DFT results

[PBEsol] elemental ruthenium (Ru) [P6₃/mmc], molybdenum atoms randomly occupying ruthenium lattice sites, 6.2 per 100 lattice sites: root-mean-square displacement of the atoms from their lattice sites = 0.02 Å, largest principal strain against the perfect crystal at equal volume (in any cell, uncertain by up to 2 points) = 0.1 %
[PBEsol] titanium disilicide (TiSi₂) [Fddd], tin atoms randomly occupying silicon lattice sites, 2.9 per 100 lattice sites, or 4% of the Si sites: root-mean-square displacement of the atoms from their lattice sites = 0.06 Å, largest principal strain against the perfect crystal at equal volume (in any cell, uncertain by up to 2 points) = 0.2 %